(2,4-dimethylpentadienyl)(ethylcyclopentadienyl)ruthenium adsorbed on hydroxylated α-Al2O3(0001), with 15.3 bridging OH per nm², adsorbed without dissociation, 0.73/nm²
functional: HSE06-D3//r2SCAN+rVV10
remark: not checked against measurements
adsorbate binding energy E$_{b}$ (more negative = stronger binding): -1.17 eV

perovskite SrTiO$_{3}$ supercell of 4 formula units with 1 Ti replaced by Al and 1 H added interstitially, most stable configuration found, fully relaxed, P1 symmetry, pseudocubic a ≤ b ≤ c, clamped single-domain values at 0 K
functional: r2SCAN+rVV10 with PBEsol's Born charges and ε∞
remark: this method missed its lab check; a very soft mode makes the permittivity uncertain along one axis; the cell is polar, so this may be a frozen ferroelectric's response; omits the quantum motion that keeps real SrTiO3 non-polar
lowest eigenvalue of ε(0): 47.3
middle eigenvalue of the static dielectric tensor: 66.0
largest principal static dielectric constant: 381